Computed values

[DFT-r2SCAN] hexagonal BaVS3 (P63/mmc): largest local moment = 1.13 Bohr magnetons, energy of the lowest non-ferromagnetic order relative to the ferromagnetic state = 11 meV per magnetic atom